{"compound": "gaseous C2F5Cl", "system": "name: chloropentafluoroethane", "method": "ωB97M-V//ωB97X-D3(BJ)", "remark": "not checked against measurements", "adiabatic electron affinity (the anion is much stretched) [eV]": 0.60, "anion vertical detachment energy (the anion is much stretched) [eV]": 3.22}
{"compound": "gaseous tBuCl", "system": "name: tert-butyl chloride", "method": "B2GP-PLYP-D3(BJ)//ωB97X-D3(BJ)", "remark": "not checked against measurements", "adiabatic electron affinity (the anion is in loosely held pieces) [eV]": 0.30, "anion vertical detachment energy (the anion is in loosely held pieces) [eV]": 3.21}
{"compound": "gaseous MeCp", "system": "name: methylcyclopentadienyl radical", "method": "CCSD(T)//ωB97X-D3(BJ)", "adiabatic electron affinity [eV]": 1.66}
{"compound": "gaseous Zr(iPr)(OMe)3", "system": "name: isopropyltrimethoxozirconium", "method": "B2GP-PLYP-D3(BJ)//ωB97X-D3(BJ)", "remark": "not checked against measurements; the ion is at best metastable", "adiabatic electron affinity [eV]": -0.51, "anion vertical detachment energy [eV]": 0.59}
{"compound": "gaseous (SiMe2OMe)2O", "system": "name: 1,3-dimethoxytetramethyldisiloxane", "method": "r2SCAN-D4//ωB97X-D3(BJ)", "remark": "not checked against measurements; the ion is at best metastable", "adiabatic electron affinity (the anion is in loosely held pieces) [eV]": -0.18, "anion vertical detachment energy (the anion is in loosely held pieces) [eV]": 3.74}
{"compound": "gaseous Fe(CO)2", "system": "name: dicarbonyliron", "method": "r2SCAN-D4//ωB97X-D3(BJ)", "remark": "not checked against measurements; the double hybrid and the other functionals disagree; a ground state's spin is unsure", "adiabatic electron affinity [eV]": 1.23}
{"compound": "gaseous Hf(OiPr)4", "system": "name: tetraisopropoxohafnium", "method": "r2SCAN-D4//ωB97X-D3(BJ)", "remark": "not checked against measurements; the ion is at best metastable", "adiabatic electron affinity [eV]": -0.56, "anion vertical detachment energy [eV]": 1.59}
{"compound": "gaseous Co(NO)", "system": "name: nitrosylcobalt", "method": "r2SCAN-D4//ωB97X-D3(BJ)", "remark": "not checked against measurements; a ground state's spin is unsure; lacks the spin-orbit correction", "adiabatic electron affinity [eV]": 1.31}
{"compound": "gaseous SbBr2", "system": "name: antimony dibromide", "method": "PBE0-D3(BJ)//ωB97X-D3(BJ)", "remark": "not checked against measurements; a ground state's spin is unsure", "adiabatic electron affinity [eV]": 1.97, "anion vertical detachment energy [eV]": 3.45}
{"compound": "gaseous Fe(dmbd)", "system": "name: (2,3-dimethylbutadiene)iron", "method": "PBE0-D3(BJ)//ωB97X-D3(BJ)", "remark": "not checked against measurements; a ground state's spin is unsure; the ion may have a lower form", "adiabatic electron affinity [eV]": 0.53, "anion vertical detachment energy [eV]": 0.87}
{"compound": "gaseous BCl2(NEtMe)", "system": "name: dichloro(ethylmethylamino)borane", "method": "B2GP-PLYP-D3(BJ)//ωB97X-D3(BJ)", "remark": "not checked against measurements; the ion is at best metastable; a dipole-bound anion wouldn't show in this basis", "adiabatic electron affinity [eV]": -0.73}
{"compound": "gaseous MoO2Br", "system": "name: bromodioxomolybdenum", "method": "B2GP-PLYP-D3(BJ)//ωB97X-D3(BJ)", "remark": "not checked against measurements; a ground state's spin is unsure", "adiabatic electron affinity [eV]": 2.35}
{"compound": "gaseous BMe2Br", "system": "name: bromodimethylborane", "method": "CCSD(T)//ωB97X-D3(BJ)", "remark": "not checked against measurements; the ion is at best metastable", "adiabatic electron affinity [eV]": -0.19, "anion vertical detachment energy [eV]": 0.67}
{"compound": "gaseous Ni(NMe2)", "system": "name: (dimethylamido)nickel", "method": "PBE0-D3(BJ)//ωB97X-D3(BJ)", "remark": "not checked against measurements; a ground state's spin is unsure", "adiabatic electron affinity [eV]": 0.88, "anion vertical detachment energy [eV]": 0.97}
{"compound": "gaseous Hf(NEtMe)2", "system": "name: bis(ethylmethylamido)hafnium", "method": "PBE0-D3(BJ)//ωB97X-D3(BJ)", "remark": "not checked against measurements; more diffuse functions might bind the anion more", "adiabatic electron affinity [eV]": 0.16, "anion vertical detachment energy [eV]": 0.31}
{"compound": "gaseous Al(iBu)Cl2", "system": "name: dichloro(isobutyl)aluminium", "method": "r2SCAN-D4//ωB97X-D3(BJ)", "remark": "not checked against measurements", "adiabatic electron affinity [eV]": 0.97, "anion vertical detachment energy [eV]": 2.01}
{"compound": "gaseous TeOF4", "system": "name: tetrafluorooxotellurium", "method": "B2GP-PLYP-D3(BJ)//ωB97X-D3(BJ)", "adiabatic electron affinity [eV]": 3.75}
{"compound": "gaseous Co(CO)(NO)(NCMe)", "system": "name: (acetonitrile)(carbonyl)(nitrosyl)cobalt", "method": "PBE0-D3(BJ)//ωB97X-D3(BJ)", "remark": "not checked against measurements; the ion is at best metastable", "adiabatic electron affinity [eV]": 0.51, "anion vertical detachment energy [eV]": 0.70}
{"compound": "gaseous IrCp(CO)(PH3)", "system": "name: carbonyl(cyclopentadienyl)(phosphine)iridium", "method": "B2GP-PLYP-D3(BJ)//ωB97X-D3(BJ)", "remark": "not checked against measurements; the ion is at best metastable; a dipole-bound anion wouldn't show in this basis", "adiabatic electron affinity [eV]": -0.03}
{"compound": "gaseous C6H5Br", "system": "name: bromobenzene", "method": "CCSD(T)//ωB97X-D3(BJ)", "remark": "not checked against measurements", "adiabatic electron affinity [eV]": 0.06}
{"compound": "gaseous Ni(OH)", "system": "name: hydroxonickel", "method": "B2GP-PLYP-D3(BJ)//ωB97X-D3(BJ)", "remark": "not checked against measurements; spin-contaminated; an electronic state is unsure; a ground state's spin is unsure", "adiabatic electron affinity [eV]": 1.17}
{"compound": "gaseous NHiPr", "system": "name: isopropylaminyl radical", "method": "PBE0-D3(BJ)//ωB97X-D3(BJ)", "remark": "this method's mean absolute error is over its lab check's limit", "adiabatic electron affinity [eV]": 0.59}
{"compound": "gaseous HfCpMe3", "system": "name: (cyclopentadienyl)trimethylhafnium", "method": "r2SCAN-D4//ωB97X-D3(BJ)", "remark": "not checked against measurements; the ion is at best metastable", "adiabatic electron affinity [eV]": -0.20, "anion vertical detachment energy [eV]": 0.43}
{"compound": "gaseous Ir(MeCp)(C4H6)", "system": "name: (butadiene)(methylcyclopentadienyl)iridium", "method": "r2SCAN-D4//ωB97X-D3(BJ)", "remark": "not checked against measurements; the ion is at best metastable", "adiabatic electron affinity (the anion is rearranged) [eV]": -0.61, "anion vertical detachment energy (the anion is rearranged) [eV]": 1.34}
{"compound": "gaseous TiMeF2", "system": "name: difluoro(methyl)titanium", "method": "r2SCAN-D4//ωB97X-D3(BJ)", "remark": "not checked against measurements; a ground state's spin is unsure", "adiabatic electron affinity [eV]": 0.73, "anion vertical detachment energy [eV]": 1.10}
{"compound": "gaseous BMe3(PH3)", "system": "name: trimethyl(phosphine)boron", "method": "ωB97M-V//ωB97X-D3(BJ)", "remark": "not checked against measurements; the ion is at best metastable; a dipole-bound anion wouldn't show in this basis", "adiabatic electron affinity (the anion is in loosely held pieces) [eV]": -0.07}
{"compound": "gaseous HfF(NH3)", "system": "name: amminefluorohafnium", "method": "ωB97M-V//ωB97X-D3(BJ)", "remark": "not checked against measurements; a ground state's spin is unsure; more diffuse functions might bind the anion more", "adiabatic electron affinity [eV]": 0.02, "anion vertical detachment energy [eV]": 0.02}
{"compound": "gaseous Cp", "system": "name: cyclopentadienyl radical", "method": "PBE0-D3(BJ)//ωB97X-D3(BJ)", "remark": "this method's mean absolute error is over its lab check's limit", "adiabatic electron affinity [eV]": 1.73}
{"compound": "gaseous GeF3(OH2)", "system": "name: aquatrifluorogermanium", "method": "ωB97M-V//ωB97X-D3(BJ)", "remark": "not checked against measurements", "adiabatic electron affinity (the anion is in loosely held pieces) [eV]": 3.99}
{"compound": "gaseous SnH(C2H4)", "system": "name: (ethylene)hydridotin", "method": "ωB97M-V//ωB97X-D3(BJ)", "remark": "not checked against measurements", "adiabatic electron affinity [eV]": 1.28}
{"compound": "gaseous IrMeF", "system": "name: fluoro(methyl)iridium", "method": "PBE0-D3(BJ)//ωB97X-D3(BJ)", "remark": "not checked against measurements; includes a large, rough spin-orbit shift; a ground state's spin is unsure", "adiabatic electron affinity (the anion is rearranged) [eV]": 2.13}
{"compound": "gaseous TiCp(OH)2", "system": "name: (cyclopentadienyl)dihydroxotitanium", "method": "B2GP-PLYP-D3(BJ)//ωB97X-D3(BJ)", "remark": "not checked against measurements; a ground state's spin is unsure", "adiabatic electron affinity [eV]": -0.10, "anion vertical detachment energy [eV]": 0.51}